Simulation summary

monoclinic HfO₂ [P2₁/c], N_O center, on the O site with 3 Hf neighbours at a mean 2.08 Å, net spin 0 μB at charge +3 and 1 μB at charge +2, in a metastable form at charge +2 | DFT-r2SCAN (remark: one charge is never the lowest (negative U); a lower electronic state was found; such energies were too low in their lab check) | vertical luminescence energy for conduction-band electron capture, initial defect charge +3: 0.28 eV